Computed values

| Compound | Symmetry | System | expt. | Theory | Calculated smallest direct gap [eV] |
|---|---|---|---|---|---|
| rhombohedral GaAl₂B₂N₅ | #160 | - | - | HSE06 hybrid DFT | 5.029 |
| orthorhombic LiH₂I | #59 | - | - | HSE06+D3 | 5.647 |
| TeS2 | R-3m | +3.6% uniaxial strain along [11-20] | - | HSEsol | 0.915 |
| A-type Y2O3 | P-3m1 | +2.25% uniaxial strain along [1-100], other dimensions held | unstrained Y2O3 (Ia-3): band gap = 5.6 eV (approximate value) | M06-SX | 6.172 |
| triclinic NbS₂F₂ | #2 | - | - | r2SCAN+D3(BJ) | 1.877 |
| tetragonal Pb₄HgS₅ | #79 | - | - | mTASK | 2.155 |
| ScGaN2 | P2/m | on the lattice of ScAlN2 | - | DFT-LDA | 1.113 |
| rutile HfO2 | P42/mnm | -2% biaxial strain in the (001) plane | unstrained HfO2 (phase not stated): smallest direct gap = 5.9 eV | r2SCAN meta-GGA | 4.653 |